Simulation summary

CrTi₂HfC₄ in #8 by PBEsol → average distance from C to its 6 nearest neighbors 2.159 Å
Zr6Ga2CN in Amm2, 2 + 2 superlattice by r2SCAN → average distance from C to its 6 nearest neighbors 2.305 Å